Simulation summary

Calculations on Zn₄OTe₃ (P4̄3m, cubic) with HSE06 (remark: doubtful) yield a calculated minimum direct band gap of 0.576 eV.